clean monoclinic HfO2(001) surface, surface Hf atom (bonded to 4 O, and to O of the adsorbate; 0.8 Å below the adsorbate-free surface's top heavy atom) beside intact adsorbed acetylacetone (enol), areal coverage of 0.95 per square nanometer
functional: HSE06 ΔSCF on r2SCAN+rVV10 geometries
remark: its lab check passed, but had no case like this; the surface is metastable, as it has a lower form; at best metastable, as a reacted form is lower; a bond of the surface opens; less sure for a transition metal in a compound
ΔEB(Hf 4f7/2) relative to the substrate line: -0.23 eV

α-cristobalite SiO2(101) with 4.9 single silanols per nm², Hf atom (in C6H16HfN2; bonded to 2 N, and to 2 O of the surface) of the adsorbed product of the step O-H* + O-Hf(NEtMe)3* → (O)2Hf(NEtMe)2* + HNEtMe (earlier: Hf(NEtMe)4 binds at O-H and loses NEtMe as HNEtMe), coverage 0.61 per nm²
functional: PBEsol ΔSCF on r2SCAN+rVV10 geometries
remark: not checked against measurements; the product may have lower forms; less sure for a transition metal in a compound
Hf 4f7/2 binding energy shift relative to Hf bonded to 4 N in gas-phase Hf(NEtMe)4: 1.60 eV